Computed values

Q: What does PBEsol give for Pd5Ag3 (Cmmm)?
A: The computed band gap is 0.00 eV.

Q: What does MACE-MPA-0 (machine-learned potential) give for H2 Hf1 Se1 (R3m) (under biaxial strain of -2.25% in the (0001) plane, other dimensions fixed)?
A: The lowest optical phonon at the zone centre (negative if imaginary) is 156.1 cm⁻¹.

Task: estimate the PBEsol result for La2 O7 Zr2 (C2/m) (at the lattice parameters of Y2Zr2O7).
Answer: computed band gap 3.85 eV

Task: estimate the AM05 result for Pb3SnSTe3 (R3m) (-1% uniaxial strain along [0001]).
Answer: volume 30.8 Å³/atom

Task: estimate the PET-OMAD-S (machine-learned potential) result for Au1 O4 P1 (C2/c) (remark: doubtful: it relaxed to a cell whose proportions differ from the given one's by over 8%).
Answer: volume 14.6 Å³/atom

Q: What does PET-OMat-S (machine-learned potential) give for ordered BaMg2Se2.5S0.5 (C2)?
A: The volume is 26.5 Å³/atom.

Task: estimate the TM result for Sr2AuP (Fm-3m).
Answer: hole mass (harmonic mean over directions) 0.165 m_e

Task: estimate the r2SCAN result for Cd2AlPO2 (Cmc21) (remark: doubtful).
Answer: static dielectric constant 11.6

Task: estimate the CAM-B3LYP result for LiSrAs (P-6m2).
Answer: computed smallest direct gap 4.168 eV

Task: estimate the PBEsol result for Ca1 Ni2 Zr2 (I4/mmm).
Answer: elastic constant C33 104.2 GPa, elastic constant C44 32.65 GPa, Poisson's ratio (Hill average) 0.327, longitudinal speed of sound in a polycrystal 4.960 km/s, transverse speed of sound in a polycrystal 2.513 km/s and elastic Debye temperature 310.5 K

Q: What does r2SCAN+D3(BJ)-ATM give for Ba2ScNaO4 (P4/mmm)?
A: The mean electron effective mass is 0.51 m_e.

Q: What does MACE-MPA-0 (machine-learned potential) give for Ag3 Ba2 Li1 Y2 (I4mm) (-1.5% [001] uniaxial strain)?
A: The volume is 29.4 Å³/atom.

Q: What does r2SCAN give for ordered CuIn0.5Ga0.5Se1.5S0.5 (P1)?
A: The volume is 22.3 Å³/atom.

Q: What does r2SCAN give for H1 N1 Ti1 (F-43m) (at the lattice parameters of ZrNH)?
A: The computed smallest direct gap is 0.761 eV.

Q: What does HSE03 give for Cu2 In5 Sr1 (C2/m)?
A: The density of states within about 0.2 eV of the Fermi level is 0.284 states/eV per atom.

Task: estimate the PBEsol result for LuGeNO2 (Imma).
Answer: lowest optical phonon at the zone centre (negative if imaginary) -128.0 cm⁻¹, mean electronic relative permittivity 6.128 and long-wavelength refractive index (mean over directions) 2.476